When Sc3BO6 in Pnma is calculated with r2SCAN, the K_0 is 177 GPa.
When K4MgBr6 in R-3c is calculated with r2SCAN, the cell volume per atom is 32.7 Å^3/atom.